Computed values

HSE06 (partly with r²SCAN force constants) + T-matrix and Boltzmann transport gives Ta at the Al position ($\mathrm{Ta_{Al}}$) in wurtzite AlN (1×10²⁰ defects per cm³ in the +1 charge state, 1 unpaired spin each, without phonon-carrier scattering, isotropic average) (remark: the same calculation in r2SCAN missed its lab check on dopants that give free carriers; the defect's scattering is probably a little low; leaves out scattering by the defect's spin or reorientation; from a small supercell, whose images affect the defect strongly; the force constants are rough) a κ$_{L}$ (300 K, defect IFC perturbation only) of 157 W m-1 K-1.
PBEsol (partly with r²SCAN force constants) + T-matrix and Boltzmann transport gives H in an interstitial position ($\mathrm{H_{i}}$) in cubic GaSb (q = -1, n$_{def}$ = 1 × 10²⁰ cm⁻³, no scattering by free carriers) (remark: the same calculation in r2SCAN missed its lab check on dopants that give free carriers; the defect's scattering is probably a little low; from a small supercell, whose images affect the defect strongly; the host's gap nearly or wholly closes in this functional) a κ$_{L}$ (300 K, boundary MFP 20 nm) of 3.10 W m-1 K-1, a κ$_{L}$ (300 K, boundary MFP 100 nm) of 5.63 W m-1 K-1 and a κ$_{L}$ (300 K, boundary MFP 1000 nm) of 9.75 W m-1 K-1.
r²SCAN + T-matrix and Boltzmann transport gives Sn at the Zn position ($\mathrm{Sn_{Zn}}$) in zinc-blende ZnTe (neutral, off-site Sn, vacancy–interstitial-like, defect concentration 1×10²⁰ cm⁻³) (remark: this method missed its lab check) a κ$_{L}$ (300 K, defect mass perturbation only) of 16.4 W m-1 K-1 and a κ$_{L}$ (300 K, defect IFC perturbation only) of 8.62 W m-1 K-1.
r²SCAN + T-matrix and Boltzmann transport predicts that Fe on In's site in ZnInGaO4 in R3m (ordered model, charge +1, 4 unpaired electrons, no free-carrier scattering, 1e20 defects/cm³, averaged over directions) (remark: this method missed its lab check on dopants that give free carriers; the defect's scattering is probably a little low; leaves out scattering by the defect's spin or reorientation; the change in the bonds probably reaches beyond the atoms calculated; the real, disordered material conducts heat much less well) has a κ$_{L}$ (300 K, defect IFC perturbation only) of 20.2 W m-1 K-1.